| Formula | Symmetry | System | Method | Remark | Result |
|---|---|---|---|---|---|
| tetragonal HfNi₂ZnAl₄ | I4/mmm, tetragonal | neutral Hf vacancy defect, 32 atoms per supercell, pure elements as reference | TM | doubtful: it includes the strain energy of another functional's geometry | E_f 3.06 eV |
| kesterite Cu2ZnGeS4 | I-4 | Ag substituting for Zn, 1 in 4 | DFT (r2SCAN) | - | lattice constant a 5.304 Å; c-axis lattice parameter 10.66 Å; average distance from the impurity site to the 4 nearest atoms 2.466 Å; ΔV_atom/V_atom 1.119 % |
| tetragonal Mg₅Si₃ | I4/mcm, tetragonal | Pb incorporated on the Mg sublattice (5-fold site), site fraction 1/40 | hybrid DFT (HSE06) | - | density of electronic states g(E) within roughly 0.4 eV on either side of the Fermi level 0.237 states/eV per atom |
| monoclinic CuGaW₂O₈ | C2/c, monoclinic | N incorporated on the O sublattice (next to 1 Cu and 2 W), site fraction 1/32 | hybrid DFT (HSE06) | - | calculated widest gap in the density of states around EF 1.140 eV; calculated HOMO-LUMO energy gap ΔEHL 0.414 eV; total spin moment ms of the cell 1 μ_B; maximum local spin moment 0.737 μ_B |